DFT results

Formula & Symmetry & Case & Theory & Result \\
\hline
Pd$_5$BiSe$_2$ & #139 & - & r²SCAN & mean atomic volume 20 Å³/atom \\
MoNiP & #189 & (20$\bar{2}$1) facet, spin polarisation off & r²SCAN & work function 4.5 eV \\
Ta2WOs & Fm-3m & (110) surface & r²SCAN & work function 4.8 eV \\
BaAg$_2$Te$_2$ & #62 & (1 1 0) facet & r2SCAN+rVV10 & surface energy per unit area 0.6 J/m^2 \\
Sc$_{15}$Ta$_{16}$SbO$_{64}$ & #5 & - & r²SCAN & mean atomic volume 12 Å³/atom \\
Gd$_2$HgS$_4$ & #227 & - & r²SCAN & theoretical density 5.82 g/cc; signed distance to the hull of all other phases (positive above) 37 meV atom⁻¹; cohesion energy 4.61 eV/atom \\
Ta2Cr3Si & P63/mmc & - & r2SCAN+rVV10 & ΔE$_f$ -0.3 eV/atom \\
Zr$_3$SnO$_8$ & #1 & - & r²SCAN & theoretical density 6.07 g/cc; signed distance to the hull of all other phases (positive above) 33 meV atom⁻¹; cohesion energy 6.83 eV/atom \\
YTi$_2$Pd$_9$ & #123 & - & r²SCAN & shear modulus 81 GPa; Young's modulus 211 GPa \\
Gd$_4$Mo$_4$O$_{11}$ & #55 & neutral Mo vacancy (V$_{Mo}$), in the molybdenum-rich limit & r²SCAN & E$_{form}$ 3.5 eV \\
Cu$_2$MgSiSe$_4$ & #31 & - & r²SCAN & ΔE for the lowest-energy site swap of two unlike atoms 0.27 eV \\
ZrBi & #63 & (0 1 0) facet & RPBE & N adsorption energy (RPBE) -2.97 eV \\
AgMg$_2$AlS$_4$ & #31 & elements: metals & r2SCAN+rVV10 & ΔE for the lowest-energy site swap of two unlike atoms 0.45 eV \\
PbGe$_2$O$_6$ & #136 & - & HSE06 & calculated E$_{gap}$ 1.9 eV \\
CaGa$_2$P$_2$ & #194 & start: r²SCAN & G0W0 from r2SCAN & minimum direct G0W0 band gap (r2SCAN starting point) 1.68 eV; r2SCAN-based G0W0 direct–fundamental gap difference 0.66 eV \\
LaLu$_{15}$Zr$_{16}$O$_{56}$ & #5 & - & r²SCAN & calculated E$_{gap}$ 4.6 eV \\